First-principles data

crystal; space group; method; cell volume per atom [Å^3/atom]
CsKCdSiTe₄; C2/c, No. 15; HSE06; 40.0